First-principles data

DFT-LDA run on Ho-doped, O-deficient tetragonal ZrO2 (P42/nmc) with Ho on 12.5% of cation sites and compensating vacancies on 3.12% of O sites, no applied stress, one SQS realization with cell contents Zr28Ho4O62 (remark: not checked against measurements) finished: shortest lattice parameter of the pseudocubic cell = 5.066 Å, intermediate-length cell edge in the pseudocubic setting = 5.070 Å, length of the longest pseudocubic cell edge = 5.087 Å
r²SCAN run on orthorhombic antipolar Hf0.5Zr0.5O2 (space group No. 61, Pbca) containing erbium on 6.25% of its cation sites and charge-balancing oxygen vacancies on 1.56% of its O sites, epitaxially strained to the (111) plane of the polar phase at 0% biaxial strain, in its own lowest-energy orientation, single Hf15Zr15Er2O63 SQS (remark: not checked against measurements) finished: shortest lattice parameter of the pseudocubic cell = 5.046 Å, intermediate-length cell edge in the pseudocubic setting = 5.110 Å, length of the longest pseudocubic cell edge = 5.262 Å
r²SCAN run on La,Nb-codoped polar orthorhombic ZrO2 (Pca2₁) with 6.25% La and 6.25% Nb on the cation sites, epitaxially strained to the (001) plane of the polar phase at +2% biaxial strain, in its own lowest-energy orientation, single Zr28La2Nb2O64 SQS (remark: not checked against measurements) finished: shortest lattice parameter of the pseudocubic cell = 5.056 Å, intermediate-length cell edge in the pseudocubic setting = 5.211 Å, length of the longest pseudocubic cell edge = 5.418 Å
GGA-PBEsol run on antipolar orthorhombic (Pbca) Hf0.5Zr0.5O2 with Ti on 12.5% of the cation sites, clamped to the polar phase's (111) plane at 0% biaxial strain, in its own lowest orientation, one quasi-random Hf14Zr14Ti4O64 cell (remark: not checked against measurements) finished: shortest lattice parameter of the pseudocubic cell = 4.972 Å, intermediate-length cell edge in the pseudocubic setting = 5.028 Å, length of the longest pseudocubic cell edge = 5.211 Å
r²SCAN+rVV10 run on antipolar o-HfO2 (Pbca) with 9.38% of cation sites occupied by Sc and 9.38% by P, no applied stress, one SQS realization with cell contents Hf26Sc3P3O64 (remark: not checked against measurements) finished: shortest lattice parameter of the pseudocubic cell = 5.020 Å, intermediate-length cell edge in the pseudocubic setting = 5.069 Å, length of the longest pseudocubic cell edge = 5.214 Å
DFT-LDA run on polar orthorhombic (Pca21) ZrO2 with Ba on 6.25% of the cation sites and compensating vacancies on 3.12% of the O sites, clamped to the polar phase's (001) plane at -2% biaxial strain, in its own lowest orientation, one quasi-random Zr30Ba2O62 cell (remark: not checked against measurements) finished: shortest lattice parameter of the pseudocubic cell = 4.911 Å, intermediate-length cell edge in the pseudocubic setting = 5.149 Å, length of the longest pseudocubic cell edge = 5.276 Å
r²SCAN run on Eu-doped, O-deficient tetragonal ZrO2 (P42/nmc) with Eu on 6.25% of cation sites and compensating vacancies on 1.56% of O sites, no applied stress, one SQS realization with cell contents Zr30Eu2O63 (remark: not checked against measurements) finished: shortest lattice parameter of the pseudocubic cell = 5.115 Å, intermediate-length cell edge in the pseudocubic setting = 5.124 Å, length of the longest pseudocubic cell edge = 5.214 Å
DFT-LDA run on antipolar orthorhombic (Pbca) Hf0.5Zr0.5O2 with Sr on 3.12% of the cation sites and compensating vacancies on 1.56% of the O sites, clamped to the polar phase's (001) plane at -2% biaxial strain, in its own lowest orientation, one quasi-random Zr16Hf15SrO63 cell (remark: not checked against measurements) finished: shortest lattice parameter of the pseudocubic cell = 4.903 Å, intermediate-length cell edge in the pseudocubic setting = 5.103 Å, length of the longest pseudocubic cell edge = 5.215 Å
DFT-LDA run on monoclinic (P21/c) ZrO2 with Al on 6.25% of the cation sites and H on 3.12% of the anion sites, stress-free, one quasi-random Zr30Al2O62H2 cell (remark: not checked against measurements) finished: shortest lattice parameter of the pseudocubic cell = 5.088 Å, intermediate-length cell edge in the pseudocubic setting = 5.140 Å, length of the longest pseudocubic cell edge = 5.230 Å
r²SCAN+rVV10 run on Pr-doped, O-deficient tetragonal ZrO2 (P42/nmc) with Pr on 12.5% of cation sites and compensating vacancies on 3.12% of O sites, no applied stress, one SQS realization with cell contents Zr28Pr4O62 (remark: not checked against measurements) finished: shortest lattice parameter of the pseudocubic cell = 5.151 Å, intermediate-length cell edge in the pseudocubic setting = 5.154 Å, length of the longest pseudocubic cell edge = 5.195 Å
GGA-PBEsol run on polar orthorhombic ZrO2 (space group 29) with cation-site Sr at 6.25% and compensating O vacancies on 3.12% of the O sublattice, epitaxially strained to the (111) plane of the polar phase at 0% biaxial strain, in its own lowest-energy orientation, single Zr30Sr2O62 SQS (remark: not checked against measurements) finished: shortest lattice parameter of the pseudocubic cell = 5.057 Å, intermediate-length cell edge in the pseudocubic setting = 5.123 Å, length of the longest pseudocubic cell edge = 5.277 Å
HSE run on La,Ti-codoped t-Hf0.5Zr0.5O2 (P42/nmc) with 12.5% La and 6.25% Ti on the cation sublattice and 3.12% of O sites vacant for charge compensation, no applied stress, one SQS realization with cell contents Hf13Zr13La4Ti2O62 (remark: not checked against measurements; the tetragonal cell is distorted, and is tetragonal only on average) finished: shortest lattice parameter of the pseudocubic cell = 5.138 Å, intermediate-length cell edge in the pseudocubic setting = 5.156 Å, length of the longest pseudocubic cell edge = 5.214 Å
GGA-PBEsol run on polar orthorhombic Hf0.5Zr0.5O2 (S.G. 29, Pca21), 1.56% O site vacancies, uncompensated, epitaxially strained to the (111) plane of the polar phase at 0% biaxial strain, in its own lowest-energy orientation, single Hf16Zr16O63 SQS (remark: not checked against measurements) finished: shortest lattice parameter of the pseudocubic cell = 5.037 Å, intermediate-length cell edge in the pseudocubic setting = 5.048 Å, length of the longest pseudocubic cell edge = 5.240 Å
DFT-LDA run on HfO2:N in the monoclinic P21/c phase, N on 3.12% of the anion sublattice, compensating V_O on 1.56% of sites, Hf32O61N2 supercell in its lowest-energy orientation, clamped to the -2% biaxially strained (001) plane of the polar phase (remark: not checked against measurements) finished: shortest lattice parameter of the pseudocubic cell = 4.880 Å, intermediate-length cell edge in the pseudocubic setting = 5.075 Å, length of the longest pseudocubic cell edge = 5.307 Å
HSE run on Hf0.5Zr0.5O2 with the monoclinic P21/c structure and dual cation substitution by Mg (6.25%) and Nb (12.5%), no applied stress, one SQS realization with cell contents Hf13Zr13Nb4Mg2O64 (remark: not checked against measurements) finished: shortest lattice parameter of the pseudocubic cell = 5.105 Å, intermediate-length cell edge in the pseudocubic setting = 5.160 Å, length of the longest pseudocubic cell edge = 5.290 Å
DFT-LDA run on antipolar orthorhombic (Pbca) Hf0.5Zr0.5O2 with Y on 6.25% of the cation sites and Ta on 6.25% of the cation sites, clamped to the polar phase's (001) plane at 0% biaxial strain, in its own lowest orientation, one quasi-random Hf14Zr14Y2Ta2O64 cell (remark: not checked against measurements) finished: shortest lattice parameter of the pseudocubic cell = 4.982 Å, intermediate-length cell edge in the pseudocubic setting = 5.007 Å, length of the longest pseudocubic cell edge = 5.202 Å